Calculated properties

Compound & Space group & System & Method & Remark & Result \\
\hline
the reaction Ni(NO)* → Ni* + NO* on Ni/Si-terminated NiSi(010) (axes b < a < c) & - & - & rev-vdW-DF2 & - & Ni-N distance in the transition state (breaking bond) 2.77 Å; magnitude of the transition state's imaginary frequency (rigid slab) 87 cm-1; net Bader charge on the adsorbate in the transition state -1.93 e; zero-point correction to the forward barrier -0.02 eV \\
zinc-blende gallium phosphide & F-43m & vacancy–Mg complex (V$_{\mathrm{P}}$–Mg$_{\mathrm{Ga}}$), charge +1, spin 1/2, about C3v symmetry, nucleus: Ga with 3 P at 2.32 Å, with the most spin, mean of 3 alike & PBEsol on HSE06 geometries & this charge is never the stable one & net spin on the atom (in its Voronoi cell) 0.167 electrons \\
MoSi$_2$(10-11) surface reaction MoBr$_4$* → MoBr$_3$* + Br* (hexagonal crystal structure, Si-terminated slab) & - & - & RPBE//rev-vdW-DF2 & this method puts whole depositions too far uphill; the surface itself rearranges & reaction energy (each species adsorbed separately) -0.56 eV \\
4H-silicon carbide & - & W dopant on a C site (W$_{\mathrm{C}}$), 4H, W_C(h) in an off-center, vacancy–interstitial-complex-like geometry, charge +3, 1 unpaired electron & r2SCAN + T-matrix & not checked against measurements; the defect's scattering is probably a little low; a charged defect's resonance can depend on the cell's size; leaves out scattering by the defect's spin or reorientation & lowest resonant phonon-scattering frequency (sharp or broad, from the scattering phase shifts) 2.6 THz \\
exchange reaction ScBr$_3$(g) + SiCl(CH$_3$)$_3$(g) → ScBr$_2$Cl(g) + SiBr(CH$_3$)$_3$(g) & - & - & ωB97X-D3(BJ) & - & activation entropy at 298 K and 1 bar (from separated reactants, singlet path) -173.1 J/(mol K); zero-point contribution to the activation enthalpy (from separated reactants, singlet path) 3.3 kJ/mol \\
amorphous In-Ga-Zn oxide (In:Ga:Zn = 10:1:1) & - & O atom (bonded to 3 In; 3.35 Å from the defect) at interstitial H (charge -1; as H on metal; nearest metals In at 1.9 Å, In at 2.0 Å, Zn at 2.5 Å, In at 3.0 Å and In at 3.6 Å) & DFT (r2SCAN) & such values missed their lab check; a learned potential made the glass; usually not the lowest form at this charge & quadrupole coupling C_Q of ¹⁷O 5.03 MHz; field-gradient asymmetry η 0.76 \\
Si dangling bond (backed by three O) with added H near the interface of SiO2 on Si0.5Ge0.5(001) strained to Si & - & depth in a-SiO$_2$ = 3.2 Å, relative to interface 2 & DFT (r2SCAN) & one site in one model; this method missed its lab check & Si-H bond length (charge state 0) 1.466 Å; harmonic Si-H stretch wavenumber (charge state 0) 2301 cm-1; anharmonic Si-H stretch wavenumber (charge state 0) 2235 cm-1; harmonic Si-D stretch wavenumber (charge state 0) 1656 cm-1; anharmonic Si-D stretch wavenumber (charge state 0) 1621 cm-1 \\
GeS$_2$ with an amorphous structure & - & one NH3 molecule, at one cell's bottleneck, in a ring of 9 Ge and 9 S atoms, centred 2.21 Å from the nearest atom of the undisturbed glass, closest contact N to Ge 2.17 Å & r2SCAN+rVV10 & a learned potential made the glass; a lower path may be missing; the top is approximate, as no saddle converged & length of the hop over the barrier 4.7 Å; largest net move of an atom of the glass in the hop over the barrier 1.1 Å; barrier of that single hop from its shallower side (at coarser settings) 0.05 eV; barrier of that single hop from its deeper side (at coarser settings) 0.37 eV \\
HfO2/SiO2 on Si0.5Ge0.5(001) strained to Si & - & Si dangling bond (backed by one Ge, one O and one Si) with added Cl (charge 0; 0.2 Å into the Si0.5Ge0.5 from the Si0.5Ge0.5/SiO2 interface at the channel's upper face; nearest its centre are Cl at 1.0 Å, Si at 1.0 Å and O at 2.3 Å) in a stack & PBEsol on HSE06 geometries & atoms' shifts narrowly missed their lab check; one small model of the interface; the alloy is an ordered stand-in & initial-state O 1s binding-energy shift caused by the defect (one atom 3.5 Å from the defect's centre) 0.00 eV; initial-state Si 2p binding-energy shift caused by the defect (one atom 3.6 Å from the defect's centre) -0.05 eV; initial-state Si 2p binding-energy shift caused by the defect (one atom 3.7 Å from the defect's centre) -0.01 eV; initial-state O 1s binding-energy shift caused by the defect (one atom 3.8 Å from the defect's centre) -0.04 eV; initial-state O 1s binding-energy shift caused by the defect (one atom 3.9 Å from the defect's centre) -0.04 eV; initial-state Si 2p binding-energy shift caused by the defect (one atom 3.9 Å from the defect's centre, the lower in value of 2 sorts there) -0.02 eV \\
monoclinic zirconia & P2$_1$/c & Ti–Mg complex (Ti$_{\mathrm{Zr}}$–Mg$_{\mathrm{Zr}}$), charge -2, atom: Ti with 7 O at 1.80 to 2.39 Å, part of the defect & PBEsol ΔSCF on r2SCAN geometries & such values missed their lab check, which had only other elements & core-level Ti 2p binding-energy shift (relative to Ti on Zr's site at charge 0) -0.52 eV \\
H interstitial in 3:1:2 (In:Sn:Zn) amorphous In-Sn-Zn oxide & - & independent structural model 6 with 145 atoms & HSE06 (relaxed in HSE06) & a learned potential made the glass; the activation energy is too high, to judge by measurements on In-Ga-Zn oxides & long-range migration barrier from the deepest site (charge +1) 1.23 eV \\
CH$_2$CHCH$_2$-precovered Rh(111) (3.2 CH$_2$CHCH$_2$ per nm²) with adsorbed Rh(CH$_2$CHCH$_2$)$_3$ & - & supercell area of 1.57 nm² & r2SCAN+rVV10//rev-vdW-DF2 & the same calculation in rev-vdW-DF2 missed its lab check on clean surfaces; it may split as it lands; the slab's lower magnetic state isn't used; it binds differently on the clean surface & change in adsorption energy from the clean surface (positive if weaker) 1.73 eV \\
regular C-C bond with an added F atom near the SiO$_2$/polar-face 4H-SiC interface (model 4) & - & 1.1 Å inside 4H-SiC from interface 1, SiO$_2$/4H-SiC on the (0001) Si face & DFT (r2SCAN) & one site in one model; the passivant doesn't stay bonded at the defect; the defect moves or rebonds away from this site; its depth differs with its charge; not checked against measurements & binding energy (positive if bound) relative to a free F atom (charge 0 before and after) 2.20 eV \\
reaction AlI3* → AlI2* + I* on Al-terminated θ-CuAl2(001) precovered with 2.2 dmap per nm² & - & 1.83 nm² cell, dmap: 1-dimethylamino-2-propoxide & r2SCAN+rVV10//rev-vdW-DF2 & the same calculation in rev-vdW-DF2 missed its lab check on clean surfaces' barriers; the surface itself rearranges; any barrier to entering the layer is left out & energy of the transition state relative to the gas-phase reactant -2.04 eV \\
gaseous ZrCp(OH) & - & name: (cyclopentadienyl)(hydroxo)zirconium & binary-encounter-Bethe (BEB) theory on G0W0 levels//ωB97X-D3(BJ) & not checked against measurements & total electron-impact ionization cross section at 50 eV 20.0 Å²; total electron-impact ionization cross section at 70 eV 20.6 Å²; total electron-impact ionization cross section at 100 eV 19.8 Å²; total electron-impact ionization cross section at 200 eV 15.5 Å²; total electron-impact ionization cross section at 500 eV 9.02 Å²; total electron-impact ionization cross section at 1000 eV 5.45 Å² \\
amorphous Al$_2$O$_3$ bearing 7.2 fluorine atoms per square nanometer & - & surface Al atom (bonded to 4 O and F, and to O of the adsorbate; 1.8 Å below the adsorbate-free surface's top heavy atom) beside intact adsorbed RuO4, adsorbate coverage of 0.90 per nm² & PBEsol ΔSCF on r2SCAN+rVV10 geometries & its lab check passed, but had no case like this; one small patch, and a learned potential made the glass; the surface is metastable, as it has a lower form & core-level Al 2p3/2 binding-energy shift (relative to the substrate's own line) 0.60 eV \\
thermal atomic layer deposition of TaN on the N-terminated (10-11) surface of ε-TaN using alternating TaBr$_5$ and NH$_3$ pulses, TaBr$_5$ first & - & doses: 10 Pa for 2 s then 100 Pa for 10 s, with 5 s purges & a mean-field microkinetic model on optB88-vdW//rev-vdW-DF2 (worse than guessing on published processes) & this model missed its lab check; the model lacks some of a nitride's states, so a lack of growth may be false; no growth of TaN; that may be false, as this functional puts deposition too far uphill & net N growth per cycle (400 °C) 0.00 atoms/nm²; net Ta growth per cycle (400 °C) 0.00 atoms/nm² \\
clean (110)-oriented InP surface & - & F atom (in F3S, which has no bond to the surface; bonded to S; F-S 1.58 Å; one of 2 alike) of reacted SF6 (split into F3S (with no bond to the surface), 2 × F (on In) and F (on P)), adsorbate coverage of 0.68 per nm² & r2SCAN ΔSCF on r2SCAN+rVV10 geometries & not checked against measurements; other products may be lower & initial-state part of the F 1s shift (relative to F bonded to S in gaseous SF6) 0.25 eV \\
reaction Ir(cod)(Cp)* + H* → Ir(cod)* + CpH* on Ir(100) & - & cod: 1,5-cyclooctadiene & harmonic transition-state theory on rev-vdW-DF2 & this method missed its lab check on barriers; the path may rise further; only an estimate, as no saddle converged & log10 of the forward rate constant in s⁻¹ (200 °C, per site at unit coverages) 8.1; log10 of the forward rate constant in s⁻¹ (300 °C, per site at unit coverages) 8.8; log10 of the forward rate constant in s⁻¹ (400 °C, per site at unit coverages) 9.3; log10 of the backward rate constant in s⁻¹ (300 °C, per site at unit coverages) -17.5 \\
ordered Hf$_{0.5}$Zr$_{0.5}$O$_2$ & Pc & Y dopant on a Zr site (Y$_{\mathrm{Zr}}$), total magnetization (μB): 1 for q = 0, 0 for q = -1 & HISS & the same atoms are lower as another defect; such values missed their lab check & emission width at 0 K (electron capture at charge 0) 0.56 eV \\
bare CaO(100) & - & reaction Ca* + TiF4(g) → [1 Ti in Ca's place, with 2 F adsorbed]* + CaF2(g) at a top Ca atom (originally bonded to 5 O), 1.37 nm² cell & RPBE//r2SCAN+rVV10 & not checked against measurements & reaction energy of the conversion -0.19 eV \\
single Zn adatom on clean AlN(10-10) & - & - & HSE06//r2SCAN+rVV10 & the same calculation in r2SCAN+rVV10 missed its lab check on barriers & hopping diffusion barrier in the easiest direction 0.442 eV; hopping diffusion barrier in the second easiest direction 0.679 eV \\
rutile germanium dioxide & - & Cu dopant on a Ge site (Cu$_{\mathrm{Ge}}$), charge +1, spin 2, about C2v symmetry, nucleus: Cu with 6 O at 1.90 to 1.98 Å, part of the defect and with the most spin & PBEsol on HSE06 geometries & not checked against measurements; not a gapped ground state in this method; the sign means little, as η is near 1 & quadrupole coupling eQVzz/h of ⁶³Cu 0.39 MHz \\
bare C54-TiSi2(001) & - & C atom (in C2H6N; bonded to 3 H and N; one of 2 alike) of reacted Ta(NMe2)5 (split into C8H24N4Ta (on Si and Ti) and C2H6N (on Ti)), coverage 0.64 per nm² & r2SCAN ΔSCF on r2SCAN+rVV10 geometries & not checked against measurements; the thin slab distorts; the surface is metastable, as it has a lower form; other products may be lower & initial-state part of the C 1s shift (relative to C bonded to 3 H and N in gaseous Ta(NMe2)5, after adding the adsorbate-free surface's work function) 0.50 eV \\
gas-phase ligand exchange via proton transfer InF₃ + (CH₃)₂NNH₂ → In(CH₃N(CH₃)NH)F₂ + HF & - & - & collision-limit rate theory on PBE0-D3(BJ)//ωB97X-D3(BJ) & the same calculation in ωB97M-V missed its lab check on rates; no saddle was found, and the real rate may be far lower; the pair may be trapped as a complex & log10 of an upper bound on the rate constant in cm³ molecule⁻¹ s⁻¹ (100 °C, high-pressure limit) -11.0; log10 of an upper bound on the rate constant in cm³ molecule⁻¹ s⁻¹ (200 °C, high-pressure limit) -10.9; log10 of an upper bound on the rate constant in cm³ molecule⁻¹ s⁻¹ (300 °C, high-pressure limit) -10.8; log10 of an upper bound on the rate constant in cm³ molecule⁻¹ s⁻¹ (400 °C, high-pressure limit) -10.7 \\
wurtzite zinc oxide & - & Mg–Ag complex (Mg$_{\mathrm{Zn}}$–Ag$_{\mathrm{Zn}}$), charge +1, spin 1, about C1 symmetry, nucleus: Zn with 4 O at 1.95 to 2.02 Å, 3.41 Å from the atom with the most spin & PBEsol on HSE06 geometries & - & quadrupole coupling eQVzz/h of ⁶⁷Zn 9.30 MHz; net spin on the atom (in its Voronoi cell) 0.010 electrons \\
diamond-cubic germanium & Fd-3m & H–Si complex (H$_{\mathrm{i}}$–Si$_{\mathrm{Ge}}$), at the measured lattice, charge 0, spin 1/2, about C3v symmetry, nucleus: Ge with 4 Ge at 2.43 to 2.45 Å, 3.71 Å from the atom with the most spin, mean of 3 alike & hybrid DFT (HSE06) & this charge is never the stable one; probably depends on the cell's size; the isotropic part lacks core polarization & principal ⁷³Ge hyperfine value (smallest in size) -14.5 MHz; principal ⁷³Ge hyperfine value (middle in size) -15.3 MHz; principal ⁷³Ge hyperfine value (largest in size) -16.0 MHz \\
N$_2$H$_4$* dissociation to 2 NH$_2$* on Ru(0001) pre-covered with 5.9 O atoms/nm² & - & supercell area of 1.02 nm² & harmonic transition-state theory on r2SCAN+rVV10//rev-vdW-DF2 & the same calculation in rev-vdW-DF2 missed its lab check on clean surfaces' barriers; any barrier to entering the layer is left out & log10 of the reaction probability per collision from the gas (300 °C, if the layer doesn't block it) 0.0 \\
a shorted capacitor of tetragonal (P4mm) PbTiO3 (001) between Al(001) electrodes & - & 16 cation planes thick, ending in TiO2 below and PbO above, fcc Al strained to fit the film, abrupt single-domain model, polarized toward the top interface & LDA on r2SCAN+rVV10 geometries & the same calculation in HSE06 missed its lab check; carriers spilled into the film in r2SCAN+rVV10, so barriers and fields reflect a pinned band edge, not the interface & electron barrier (interface that the polarization points away from) -0.17 eV; electron barrier (interface that the polarization points toward) 0.20 eV; hole barrier (interface that the polarization points away from) 1.83 eV; hole barrier (interface that the polarization points toward) 1.46 eV \\
α-quartz silica & P3$_2$21 & Na–Sn complex (Na$_{\mathrm{i}}$–Sn$_{\mathrm{Si}}$), q = +1 & DFT (r2SCAN) & - & Bader charge of O (one atom 1.3 Å from the defect's centre) -1.47 e; Bader charge of O (one atom 2.2 Å from the defect's centre) -1.45 e; Bader charge of O (one atom 2.4 Å from the defect's centre) -1.43 e; Bader charge of O (one atom 2.6 Å from the defect's centre) -1.64 e; Bader charge of Si (one atom 2.6 Å from the defect's centre) 3.25 e; Bader charge of O (one atom 2.9 Å from the defect's centre) -1.64 e \\
B diffusion along the coincidence interface of Mo(110) with β-Si3N4(0001) & - & matched at 15:2 surface cells, rotated by 19.5°, Si3N4 strained by 3.6% and 1.5% & RPBE & the same calculation in r2SCAN missed its lab check; an idealized interface; some host atoms leave their sites in the lowest form & segregation energy from its most stable site in bulk Mo (negative if bound) -2.01 eV \\
near-interface Si vacancy in Si$_4$O$_5$N$_2$/Si(001) & - & on the Si side, 7.7 Å from interface 1, site with 4 Si nearest neighbors, Fermi level at the Si valence band maximum, Si reservoir & hybrid DFT (HSE06) & one site in one model; not checked against measurements & formation energy (charge +2) 4.04 eV; formation energy (charge -1) 4.65 eV; formation energy (charge -2) 5.69 eV \\